DFT-PBEsol predicts that orthorhombic Hg₃Cd₂Se₂Te₃ (#44) (remark: doubtful) has a shear modulus (Hill average) of 13.93 GPa, a Young's modulus (Hill average) of 37.85 GPa, a Poisson's ratio (Hill average) of 0.359, a longitudinal speed of sound in a polycrystal of 2.994 km/s, a transverse speed of sound in a polycrystal of 1.404 km/s and an elastic Debye temperature of 148.0 K.
PET-OMat-S (machine-learned potential) predicts that trigonal GaAlFeF₉ (#156) has a shear modulus (Hill average) of 53.34 GPa, a Young's modulus (Hill average) of 137.4 GPa and a highest zone-centre vibration of the computed cell of 683.0 cm⁻¹.
PET-MAD-S 1.6 (machine-learned potential) predicts that monoclinic In₅Ag₂ (#12) has a shear modulus (Hill average) of 4.78 GPa, a Young's modulus (Hill average) of 13.92 GPa, a Poisson's ratio (Hill average) of 0.454, a longitudinal speed of sound in a polycrystal of 2.626 km/s, a transverse speed of sound in a polycrystal of 0.759 km/s and an elastic Debye temperature of 91.18 K.
MACE-MPA-0 (machine-learned potential) predicts that rhombohedral Ga₃ScO₆ (#146) has a shear modulus (Hill average) of 74.68 GPa, a Young's modulus (Hill average) of 197.0 GPa, a highest zone-centre vibration of the computed cell of 636.6 cm⁻¹, an energy of mixing from Sc2O3 and Ga2O3 in the R-3c structure of 25.08 meV/atom, a Poisson's ratio (Hill average) of 0.319 and a longitudinal speed of sound in a polycrystal of 7.113 km/s.
EAM (force field) predicts that monoclinic Ni₂Mo₃ (#12) has a shear modulus (Hill average) of 76.08 GPa, a Young's modulus (Hill average) of 196.6 GPa, a highest zone-centre vibration of the computed cell of 268.2 cm⁻¹, a Poisson's ratio (Hill average) of 0.292, a longitudinal speed of sound in a polycrystal of 5.246 km/s and a transverse speed of sound in a polycrystal of 2.844 km/s.
PET-OMAD-S (machine-learned potential) predicts that PbCsBrCl₂ perovskite (#123) has a shear modulus (Hill average) of 7.26 GPa, a Young's modulus (Hill average) of 19.61 GPa, a highest zone-centre vibration of the computed cell of 130.8 cm⁻¹, a Poisson's ratio (Hill average) of 0.351, a longitudinal speed of sound in a polycrystal of 2.685 km/s and a transverse speed of sound in a polycrystal of 1.285 km/s.
SevenNet-l3i5 (machine-learned potential) gives monoclinic Sc₃ZrHf₄Si₄Ge₄ (#8) a shear modulus (Hill average) of 49.72 GPa, a Young's modulus (Hill average) of 130.8 GPa, a highest zone-centre vibration of the computed cell of 361.7 cm⁻¹ and an energy of mixing from HfZrSiGe and HfScSiGe in the Pmn21 structure of -0.362 meV/atom.
SevenNet-0 (machine-learned potential) gives Cr3Fe4 (C2/m) a shear modulus (Hill average) of 42.53 GPa and a Young's modulus (Hill average) of 115.1 GPa.
RPBE predicts that cubic Cd₄Te₃S (#215) has a shear modulus (Hill average) of 12.15 GPa, a Young's modulus (Hill average) of 32.41 GPa, an energy of mixing from CdTe and CdS in the F-43m structure of 25.71 meV/atom, a Poisson's ratio (Hill average) of 0.333, a longitudinal speed of sound in a polycrystal of 3.080 km/s and a transverse speed of sound in a polycrystal of 1.541 km/s.
PET-MAD-S 1.6 (machine-learned potential) predicts that zincblende cadmium(II) telluride has a shear modulus (Hill average) of 8.81 GPa, a Young's modulus (Hill average) of 24.47 GPa, an elastic constant C11 of 42.73 GPa, an elastic constant C12 of 33.76 GPa, an elastic constant C44 of 13.80 GPa and a Poisson's ratio (Hill average) of 0.389. In experiments on it, the shear modulus is 14 GPa (polycrystal, 298 K), the Young's modulus is 37 GPa (zincblende), the C11 is 53.3 GPa (zinc blende), the C12 is 37.4 GPa (zinc blende, 298 K), the C44 is 20.44 GPa (single crystal, 293 K, ultrasonic) and the Poisson's ratio is 0.4.
SevenNet-l3i5 (machine-learned potential) predicts that tetragonal AgCsO (#139) has a shear modulus (Hill average) of 8.52 GPa, a Young's modulus (Hill average) of 22.71 GPa, an elastic constant C11 of 36.90 GPa, an elastic constant C12 of 15.05 GPa, an elastic constant C13 of 14.88 GPa and an elastic constant C33 of 39.33 GPa.
DFT-PBE predicts that rhombohedral NbTaLi₂O₆ (#146) has a shear modulus (Hill average) of 67.52 GPa, a Young's modulus (Hill average) of 168.5 GPa, an energy of mixing from LiNbO3 and LiTaO3 in the R3c structure of 2.111 meV/atom, a Poisson's ratio (Hill average) of 0.248, a longitudinal speed of sound in a polycrystal of 5.857 km/s and a transverse speed of sound in a polycrystal of 3.392 km/s.
MACE-MPA-0 (machine-learned potential) gives Zr3MoN4 (P-6m2) a shear modulus (Hill average) of 121.9 GPa, a Young's modulus (Hill average) of 309.6 GPa, an elastic constant C11 of 414.3 GPa, an elastic constant C12 of 145.6 GPa, an elastic constant C13 of 137.0 GPa and an elastic constant C33 of 357.0 GPa.
PET-OMat-S (machine-learned potential) predicts that monoclinic Ni₄CoFe₃ (#6) has a shear modulus (Hill average) of 100.8 GPa, a Young's modulus (Hill average) of 250.4 GPa, a highest zone-centre vibration of the computed cell of 297.6 cm⁻¹ and an energy of mixing from Fe3Co5 and Fe3Ni5 in the Amm2 structure of -5.585 meV/atom.
PET-MAD-S 1.6 (machine-learned potential) predicts that trigonal Al₄PAs₂Sb (#156) has a shear modulus (Hill average) of 36.61 GPa, a Young's modulus (Hill average) of 92.66 GPa, an elastic constant C11 of 116.0 GPa, an elastic constant C12 of 44.89 GPa, an elastic constant C13 of 32.02 GPa and an elastic constant C33 of 143.9 GPa.
PET-OMat-S (machine-learned potential) predicts that tetragonal Fe₂BaPAs (#107) has a shear modulus (Hill average) of 44.25 GPa, a Young's modulus (Hill average) of 111.9 GPa, an elastic constant C11 of 143.0 GPa, an elastic constant C12 of 45.96 GPa, an elastic constant C13 of 51.67 GPa and an elastic constant C33 of 127.8 GPa.
MACE-MPA-0 (machine-learned potential) predicts that Au5CuSn6 (P-3m1) has a shear modulus (Hill average) of 15.96 GPa, a Young's modulus (Hill average) of 44.58 GPa, an elastic constant C11 of 89.79 GPa, an elastic constant C12 of 68.64 GPa, an elastic constant C13 of 54.29 GPa and an elastic constant C33 of 111.8 GPa.
PET-OMat-S (machine-learned potential) predicts that monoclinic Sn₂Cd₂Ni₃ (#12) has a shear modulus (Hill average) of 31.18 GPa and a Young's modulus (Hill average) of 83.15 GPa.
MACE-MPA-0 (machine-learned potential) predicts that tetragonal Na₂ClF (#123) has a shear modulus (Hill average) of 17.08 GPa, a Young's modulus (Hill average) of 42.24 GPa, an energy of mixing from NaF and NaCl in the Fm-3m structure of 114.5 meV/atom, a Poisson's ratio (Hill average) of 0.236, a longitudinal speed of sound in a polycrystal of 4.766 km/s and a transverse speed of sound in a polycrystal of 2.800 km/s.
MACE-MPA-0 (machine-learned potential) gives rocksalt yttrium monobismuthide (#225) a shear modulus (Hill average) of 30.46 GPa, a Young's modulus (Hill average) of 76.38 GPa, an elastic constant C11 of 121.0 GPa, an elastic constant C12 of 17.02 GPa, an elastic constant C44 of 20.98 GPa and a Poisson's ratio (Hill average) of 0.254.
DFT-PBEsol gives Hg4Te3S (P-43m) (remark: doubtful) a shear modulus (Hill average) of 9.37 GPa, a Young's modulus (Hill average) of 26.30 GPa, a Poisson's ratio (Hill average) of 0.403, a longitudinal speed of sound in a polycrystal of 2.713 km/s, a transverse speed of sound in a polycrystal of 1.093 km/s and an elastic Debye temperature of 115.8 K.
PET-OMat-S (machine-learned potential) predicts that YAgIn (I4mm) has a shear modulus (Hill average) of 22.19 GPa, a Young's modulus (Hill average) of 59.24 GPa, an elastic constant C11 of 72.54 GPa, an elastic constant C12 of 48.65 GPa, an elastic constant C13 of 53.74 GPa and an elastic constant C33 of 85.45 GPa.
PET-OMat-S (machine-learned potential) predicts that rhombohedral InSc₂YN₄ (#166) has a shear modulus (Hill average) of 105.4 GPa, a Young's modulus (Hill average) of 262.8 GPa, an elastic constant C11 of 337.2 GPa, an elastic constant C12 of 103.4 GPa, an elastic constant C13 of 86.25 GPa and an elastic constant C33 of 331.1 GPa.
PET-MAD-S 1.6 (machine-learned potential) predicts that monoclinic NbHf₂TiC₄ (#12) has a shear modulus (Hill average) of 178.3 GPa, a Young's modulus (Hill average) of 429.3 GPa, a Poisson's ratio (Hill average) of 0.204, a longitudinal speed of sound in a polycrystal of 6.991 km/s, a transverse speed of sound in a polycrystal of 4.263 km/s and an elastic Debye temperature of 620.1 K.